| crystal | system | method | remark | result |
|---|---|---|---|---|
| amorphous In-Ga oxide (In:Ga = 1:2) | O atom (bonded to 2 In and 1 Ga at 1.86 to 2.10 Å), defect-free, quenched sample 3 | HSE06 on r2SCAN geometries | such values missed their lab check; a learned potential made the glass | quadrupole coupling C_Q of ¹⁷O 6.32 MHz |
| a shorted capacitor of tetragonal (P42/nmc) Hf0.5Zr0.5O2 (100) between Ir(110) electrodes | 8 cation planes thick, ordered alloy, clamped to the polar phase's lattice, pseudocubic indices, fourfold axis in the plane along the polar phase's long axis, fcc Ir strained to fit the film, abrupt single-domain model | PBEsol on r2SCAN+rVV10 geometries | the same calculation in HSE06 missed its lab check | electron barrier (mean of both interfaces) 1.69 eV; hole barrier (mean of both interfaces) 2.56 eV |